crystal; space group; system; functional; remark; result
β-Ga2O3; C2/m; Al on Ga's site next to C on O's site; HSE06; "Al_Ga–C_O(+2) has rearranged away from the named sites; the host may rearrange around Al_Ga–C_O(+2)"; "metastable transition level above valence band (+3/+2) 2.31 eV; metastable transition level below conduction band (+3/+2) 1.88 eV; metastable transition level above valence band (+2/+1) 2.68 eV; metastable transition level below conduction band (+2/+1) 1.51 eV"
monoclinic ZrO2; -; (Si_Zr + Mg_Zr) complex; r2SCAN; the host may rearrange around Mg_Zr–Si_Zr(0); metastable transition level above valence band (0/-1) 1.09 eV
α-quartz GeO2; P3121, trigonal; point defect H_i; HSE06; the host may rearrange around H_i(-1); "metastable transition level above valence band (0/-1) 4.42 eV; metastable transition level below conduction band (0/-1) 1.04 eV"
anatase TiO2; I41/amd, tetragonal; (V_O + N_O) complex; r2SCAN; "N_O–v_O(+7) may not be converged; a level of N_O–v_O may be missing"; metastable transition level above valence band (+7/+6) 1.31 eV